DFT results

r2SCAN+rVV10 predicts that wurtzite AlN with As on 2.08% of the anion sites (stress-free, Al48N47As cell) has a clamped static relative permittivity perpendicular to the c axis of 7.96 and a static dielectric constant parallel to c at constant strain, ε∥^S of 9.53.

r2SCAN meta-GGA predicts that wurtzite-type ZnS with magnesium substituted on 33.3% of the cation sites (stress-free, one quasi-random Zn32Mg16S48 cell) (remark: not checked against measurements) has a clamped static relative permittivity perpendicular to the c axis of 7.60, a static dielectric constant parallel to c at constant strain, ε∥^S of 8.08, an ordinary component of the high-frequency dielectric tensor, E ⊥ c of 4.76 and an εzz^∞ (z ∥ c) of 4.85.

r2SCAN meta-GGA gives zirconium-doped wurtzite ZnO (2.08% of the cation sites) with 2.08% compensating cation vacancies (stress-free, one quasi-random Zn46ZrO48 cell) (remark: not checked against measurements) a clamped static relative permittivity perpendicular to the c axis of 8.95 and a static dielectric constant parallel to c at constant strain, ε∥^S of 11.50.

r2SCAN meta-GGA predicts that wurtzite Al0.67Sc0.33N with Ca on 8.33% of the cation sites and Ti on 8.33% of the cation sites (stress-free, one quasi-random Al24Sc16Ti4Ca4N48 cell) has a clamped static relative permittivity perpendicular to the c axis of 10.54 and a static dielectric constant parallel to c at constant strain, ε∥^S of 15.09.

DFT (PBEsol) predicts that wurtzite-type ZnO with calcium substituted on 25% of the cation sites ((0001) film at +3% biaxial strain, one quasi-random Zn36Ca12O48 cell) (remark: not checked against measurements) has a clamped static relative permittivity perpendicular to the c axis of 9.90 and a static dielectric constant parallel to c at constant strain, ε∥^S of 12.44.

r2SCAN+rVV10 predicts that wurtzite AlN with Mg and Zr substituting for 25% and 25% of all cations, respectively, and confined to every second (0001) plane (stress-free, Al24Mg12Zr12N48 cell) has a clamped static relative permittivity perpendicular to the c axis of 10.50 and a static dielectric constant parallel to c at constant strain, ε∥^S of 12.59.

DFT-LDA predicts that indium-doped wurtzite ZnO (8.33% of the cation sites) with 4.17% compensating cation vacancies (stress-free, one quasi-random Zn42In4O48 cell) (remark: not checked against measurements) has a clamped static relative permittivity perpendicular to the c axis of 9.72 and a static dielectric constant parallel to c at constant strain, ε∥^S of 12.97.

r2SCAN meta-GGA predicts that wurtzite-type ZnO with cadmium substituted on 8.33% of the cation sites ((0001) film at +1% biaxial strain, one quasi-random Zn44Cd4O48 cell) (remark: not checked against measurements) has a clamped static relative permittivity perpendicular to the c axis of 9.30 and a static dielectric constant parallel to c at constant strain, ε∥^S of 10.24.

DFT (PBEsol) gives wurtzite-type ZnS with cadmium substituted on 16.7% of the cation sites (stress-free, one quasi-random Zn40Cd8S48 cell) (remark: not checked against measurements) a clamped static relative permittivity perpendicular to the c axis of 8.87, a static dielectric constant parallel to c at constant strain, ε∥^S of 9.43, an ordinary component of the high-frequency dielectric tensor, E ⊥ c of 6.04 and an εzz^∞ (z ∥ c) of 6.17.